Computed values

Compound  Space group  System  Theory  Remark  Result
(001) monoclinic N3 Nb1 Sr2 surface  C2/c  film 18.7 angstroms in thickness  HSE06  -  surface energy 0.90 J/m²
tetragonal O4 Ti3  I4/mmm  F_O (4-fold site), substituted fraction x = 1/20  r2SCAN  -  D(E) averaged from about 0.4 eV below to about 0.4 eV above E_F 0.384 states/eV per atom
monoclinic Mo7 Pt3 W2  Pm  Hf_Mo (site 3 of 4), substituted fraction x = 1/14  TM  -  D(E) averaged from about 0.4 eV below to about 0.4 eV above E_F 0.848 states/eV per atom
(100) tetragonal In2 S4 Te1 surface  I4/m  film 10.9 angstroms in thickness  PET-OMat-S (machine-learned potential)  -  surface energy 0.20 J/m²
(100) tetragonal Ag1 Cu1 Hg1 S4 Si1 surface  I-4  film 11.0 angstroms in thickness  LDA  doubtful: it includes the strain energy of another functional's geometry  surface energy 0.79 J/m²
monoclinic Ag2 Ca3 Pd7  C2/m  neutral V_Pd (6-fold site), vs. pure elements, 36 atoms/cell  PET-OMat-S (machine-learned potential)  -  defect formation energy 1.65 eV
tetragonal Cd1 Dy2 Pd2  P4/mbm  -  PBEsol  -  net magnetization 1.89 Bohr magnetons per atom
(100) tetragonal Au1 In2 Ni2 surface  P4/mbm  film 13.7 angstroms in thickness  r2SCAN  -  work function Φ 4.26 eV
monoclinic Os3 Ru1 Se4 Te4  C2/m  -  r2SCAN  -  density 9.813 g/cc; average nearest-neighbour interatomic distance 2.541 Å; lattice parameter a 10.32 Å; b-axis lattice constant 7.899 Å; c lattice constant 7.863 Å; lattice angle β of the conventional cell 127.7 degrees
tetragonal In2 Ta3 Ti3  I4mm  -  HSE06  -  calculated E_gap 0.00 eV
(0001) hexagonal Mn1 Pt3 surface  P63/mmc  film 11.2 angstroms in thickness  GAM  doubtful  degree of spin polarisation around E_F 4.14 %
CrNi4  I4/m  (110) surface, 3.9 Å film  optB88-vdW  doubtful: it includes the strain energy of another functional's geometry  surface energy 3.04 J/m²